Al3NPAs(11-20) (space group P3m1), thickness t = 3.7 Å
functional: DFT (PBE)
remark: doubtful: it includes the strain energy of another functional's geometry
E_surf: 0.27 J/m^2

clinocervantite (SbO2), (100)-oriented surface, thickness t = 8.7 Å
functional: PBEsol+D3(BJ)
E_surf: 1.81 J/m^2

GaAlSb2(11-20) (space group R3m), thickness t = 10.9 Å
functional: DFT (PBEsol)
E_surf: 0.61 J/m^2

Na3AsSe4(100) (space group P-421c), thickness t = 11.1 Å
functional: PET-MAD-S 1.6+D3(BJ) (machine-learned potential)
E_surf: 0.41 J/m^2

La3Sn(111) (space group Pm-3m), thickness t = 8.7 Å
functional: PET-OMat-S (machine-learned potential)
E_surf: 0.67 J/m^2

MnS(001) (space group Fm-3m), thickness t = 12.4 Å
functional: SevenNet-0 (machine-learned potential)
remark: not the ground state
E_surf: 0.36 J/m^2

Mo3Ni(111) (space group Pm-3m), thickness t = 8.8 Å
functional: EAM (force field)
E_surf: 1.72 J/m^2

Sn3CGe2(11-20) (space group P3m1), thickness t = 6.1 Å
functional: DFT (PBE)
remark: doubtful: it includes the strain energy of another functional's geometry
E_surf: 0.28 J/m^2

Cd5S3Se2 (space group R3m), (11-20) surface, 8.5 Å film
functional: MACE-MPA-0 (machine-learned potential)
E_surf: 0.27 J/m^2

MnFe (space group Pm-3m), (110) surface, 5.9 Å film
functional: PET-OMat-S (machine-learned potential)
E_surf: 2.36 J/m^2

NaAgClBr(11-20) (space group R3m), thickness t = 4.1 Å
functional: DFT (PBEsol)
E_surf: 0.21 J/m^2

In2Ga2P3As(11-20) (space group R3m), thickness t = 4.1 Å
functional: PBE+D3
remark: doubtful: it includes the strain energy of another functional's geometry
E_surf: 0.58 J/m^2